DFT results

We ran LDA on r²SCAN geometries on slip by 1/2[1-10] on (111) in CdSe (F-43m) (in the glide set) (remark: not checked against measurements) and found that its γ$_{us}$ (normal and lateral relaxation) is 669 mJ/m².
We ran PBE0-D3(BJ)//ωB97X-D3(BJ) on the gas-phase dissociation SnMe3(CH2Ph) → SnMe3 + CH2Ph (remark: not checked against measurements) and found that its dissociation energy at 0 K is 2.43 eV.
When polar o-HfO$_{2}$ with 3.12% of the cations replaced by Be and 1.56% of the O sites left vacant as compensation ((001) film, ε$_{xx}$ = ε$_{yy}$ = +2%, single SQS cell (Hf$_{31}$BeO$_{63}$)) is calculated with PBEsol (remark: not checked against measurements), the a is 5.334 Å, the b-axis lattice constant is 5.133 Å and the unit-cell edge c is 4.974 Å.
We ran r²SCAN + one-dimensional multiphonon theory with HSE06 coupling on Si-site Mn (Mn$_{\mathrm{Si}}$) in 4H-silicon carbide (#186) (at the k site of Si, total magnetic moment 3 μ_B for q = 0 and 4 μ_B for q = -1) (remark: the carrier changes its orbital on the way; from an extrapolated curve; other routes probably dominate; such values missed their lab check badly, and real capture can be far faster) and found that its direct multiphonon-emission cross section for conduction-band electron capture at room temperature, q = 0 is 1.4e-18 cm² and its direct nonradiative multiphonon hole capture cross section at room temperature, initial charge state -1 is 1.2e-18 cm².
When an ordered monolayer of the thiol C12H23F3S (R-SH → RS* + ½ H2, R = 12,12,12-trifluorododecyl) on clean Cu(100) single-crystal surface (3.16 molecules per square nanometre, with 1 in the computational cell) is calculated with rev-vdW-DF2 (remark: without the metal adatoms that real thiolates bind), the N$_{gauche}$ in the tails is 0 per cell, the average number of bonds to the surface is 4 per molecule and the mean S_ads–Cu_surf bond length is 2.40 Å.
We ran r²SCAN on Co_Ni at the Σ5(310)[001] STGB in NiAl (CsCl structure) (solute coverage 3.86 atoms/nm²) (remark: the solute's site lies off the boundary plane; the functionals differ on the solute's moment) and found that its Co solute magnetic moment is 0.88 Bohr magnetons.
When the ligand transfer F* + Hhfac → hfac* + HF, which hands hfac to a top Si atom (originally bonded to 3 O and 1 F) on α-cristobalite SiO$_{2}$(101) at a surface fluorine density of 4.9 nm⁻² (simulation cell with a 1.63 nm² cross-section parallel to the surface) is calculated with r²SCAN+rVV10 (remark: not checked against measurements), the energy of adsorption before the reaction step (negative if bound) is -0.54 eV, the overall reaction energy, separated reactants to separated products is 0.84 eV, the energy of the adsorbed products relative to the separated reactants, before desorption is 0.64 eV, the E$_{des}$ of the gaseous product is 0.20 eV and the ΔE$_{rxn}$ (separated reactants → separated products, lowest-energy surface configuration found) is 0.64 eV.
When the reaction SiCl2I* → SiClI* + Cl* on Si-terminated ZrSi2(021) (axes c < a < b) is calculated with RPBE//rev-vdW-DF2 (remark: the barrier may be too low, as DFT didn't follow the whole path), the activation energy from the adsorbed reactant is 0.38 eV.
We ran ωB97X-D3(BJ) on gaseous Ni(CO)3(SMe2) (name: tricarbonyl(dimethyl sulfide)nickel) and found that its Ni partial atomic charge (Hirshfeld) is -0.12 e, its sum of the C and O Hirshfeld charges in each carbonyl ligand is -0.03 e and its Hirshfeld charge on the dimethyl sulfide ligand is 0.22 e.
We ran ωB97M-V/C-PCM//B3LYP-D4 on hydrolysis of the Si–Sn bond in the SiGeSn cluster model SiF$_{3}$-SnH$_{3}$ by H2O in aqueous solution (model with 3 extra explicit waters, reacting associatively in pure water) (remark: this method missed its lab check; the change with temperature is unreliable) and found that its log10(k$_{Eyring}$/s⁻¹) per bond at 80 °C in pure water is 1.6 and its log10(k$_{Eyring}$/s⁻¹) per bond at 160 °C in pure water is 2.1.
We ran r²SCAN + T-matrix and Boltzmann transport on Ga-site Ge (Ge$_{\mathrm{Ga}}$) in beta-gallium oxide (tetrahedral Ga position, defect charge +1, defect conc. 1E20/cm³, carrier–phonon scattering omitted, directional avg.) (remark: this method missed its lab check on dopants that give free carriers) and found that its lattice thermal conductivity at room temperature with defect scattering from the mass difference only is 18.7 W m⁻¹ K⁻¹.
We ran rev-vdW-DF2 on Al(CH$_{3}$)* on Ru(0001) (1.02 nm² of surface per periodic cell) and found that its work function for an areal density of 8.8 adsorbates per nm² is 4.63 eV, its average Bader charge per adsorbate at a coverage of 8.8 nm⁻² is 1.08 e, its work function for an areal density of 9.8 adsorbates per nm² is 4.71 eV, its average Bader charge per adsorbate at a coverage of 9.8 nm⁻² is 1.10 e, its work function for an areal density of 11.8 adsorbates per nm² is 3.88 eV and its average Bader charge per adsorbate at a coverage of 11.8 nm⁻² is 1.09 e.